formula  symmetry  case  method  remark  result
keithconnite (Pd₂₀Te₇)  -  -  r2SCAN meta-GGA  −1.41 eV on another face  CO adsorption energy (r2SCAN) -1.84 eV
Li₇Hf₁₄N₁₈  C2/m  (001)-oriented surface  r2SCAN meta-GGA  -  CO adsorption energy (r2SCAN) -0.47 eV
Ni5Zn3Ga2  C2/m  slab: large  r2SCAN meta-GGA  -  CO adsorption energy (r2SCAN) -1.62 eV
TiMoAl₆  Cmmm  (110)-oriented surface  r2SCAN meta-GGA  -  CO adsorption energy (r2SCAN) -2.22 eV
AgAu₂Zn₂  C2/m  (112̄)-oriented surface  r2SCAN meta-GGA  -  CO adsorption energy (r2SCAN) -0.31 eV; carbon adsorption energy calculated with the r²SCAN functional 3.95 eV; E_ads(C) − E_ads(CO) (r²SCAN) 4.26 eV
Hf₅Ru₈In₅  Cmmm  (100)-oriented surface, slab: large  r2SCAN meta-GGA  -  CO adsorption energy (r2SCAN) -0.19 eV
Ni₁₂Zn₉Sn₂Ge  Cm  (001)-oriented surface, slab: large  r2SCAN meta-GGA  -  CO adsorption energy (r2SCAN) -1.11 eV; HCOO adsorption energy (r2SCAN) -1.11 eV; r²SCAN relative adsorption energy ΔΔE_ads(CO − HCOO) -0.01 eV
Zr₅Pd₆Sn₉  Pnna  (001)-oriented surface  r2SCAN meta-GGA  -  CO adsorption energy (r2SCAN) -0.07 eV
Ti₇MoN₈  Fm3̄m  (100)-oriented surface  r2SCAN meta-GGA  -  CO adsorption energy (r2SCAN) -1.69 eV
YMgF₅  C2/c  (010)-oriented surface  r2SCAN meta-GGA  -  CO adsorption energy (r2SCAN) -0.31 eV
HfZrCS  P-3m1  (0001) surface, slab: large  r2SCAN meta-GGA  -  CO adsorption energy (r2SCAN) -1.64 eV
Ag₃Fe₃Ga₂Se₈  P4̄  (111)-oriented surface, slab: large  r2SCAN meta-GGA  -  CO adsorption energy (r2SCAN) -0.76 eV
WIr₃Al₃Si₂  Cmmm  (100)-oriented surface, slab: large  r2SCAN meta-GGA  -  CO adsorption energy (r2SCAN) -1.35 eV
NaIr₂Si₂  I4/mmm  (001)-oriented surface, slab: large  r2SCAN meta-GGA  -  CO adsorption energy (r2SCAN) -0.28 eV
BaPd₂Bi₂  P2₁/m  slab: large  r2SCAN meta-GGA  −1.25 eV on another face  CO adsorption energy (r2SCAN) -1.05 eV
RePt₃  R3̄m  (0001)-oriented surface  r2SCAN meta-GGA  -  CO adsorption energy (r2SCAN) -1.55 eV